oxygen vacancy (V_O) close to the interface between amorphous La<sub>2</sub>O<sub>3</sub> and amorphous SiO<sub>2</sub>, z = 0.1 Å into a-SiO<sub>2</sub> (z = 0 at interface 2), bonding neighbors: 2 La, 1 Si / TASK (remark: one site in one model; shallow levels aren't counted; a nearby site is lower; a lower state of another sort isn't counted; includes a wider rearrangement of the stack) / stable charge state q at E<sub>F</sub> = E<sub>V</sub> (amorphous La<sub>2</sub>O<sub>3</sub>): 2 e / q(E<sub>F</sub> = E<sub>CBM</sub>), a-La<sub>2</sub>O<sub>3</sub>: 0.00 e